First-principles data

- Si on C's site near the interface of SiO2 on the polar faces of 4H-SiC (model 3), 6.4 Å into the 4H-SiC from interface 1, the Si face, (0001), of 4H-SiC against SiO2, at a site bonded to 4 Si: TASK (remark: one site in one model; the same calculation in HSE06 missed its lab check) transition level above valence band of 4H-SiC (+1/0) 0.14 eV
- H interstitial near the Al₂O₃/4H-SiC(0001) interface, 0.2 Å from interface 2 on the amorphous Al₂O₃ side, C face (000-1) of 4H-SiC, q = +1: 1 C bonds, q = -1: 1 C bonds: HSE (remark: one site in one model; includes a wider rearrangement of the stack; not converged with the cell's size; this method missed its lab check) transition level above valence band of 4H-SiC (+1/-1) 0.58 eV, transition level below conduction band of 4H-SiC (+1/-1) 2.56 eV, transition level above valence band of amorphous Al2O3 (+1/-1) 3.00 eV, transition level below conduction band of amorphous Al2O3 (+1/-1) 2.43 eV